- Zn3MgSSe3(11-20) surface in P3m1, 9.9 Å thin film: DFT-r2SCAN computed smallest valence-to-conduction band gap at the same k-point 2.803 eV
- Ru3Pt2Ag in Cm: PET-OMat-S (machine-learned potential) B0 221 GPa
- NiZn6 in Cmcm, Cd substituting for Zn (next to 2 Ni and 7 Zn), 1 in 24: DFT-HSE06 substitution energy E_sub 0.14 eV
- InGa2As3 in C2221, (110) surface, 16.5 Å film: HISS ionization energy 5.14 eV
- B6P5N in P-62m: rev-vdW-DF2 ΔEf -0.08 eV per atom
- cubic PdRb2I6(111) surface, 12.8 Å thin film: LAK (remark: doubtful: it includes the strain energy of another functional's geometry) surface energy 0.10 J m-2
- MgBa5(100) surface in C2/m, 13.6 Å thin film: DFT-PBEsol surface energy 0.36 J m-2
- Pt3Y8PSe4 in R-3m, neutral V_Se (site 2 of 2), 32 atoms per supercell: DFT-r2SCAN average DOS within approximately ±0.4 eV of the Fermi level 0.664 states/eV per atom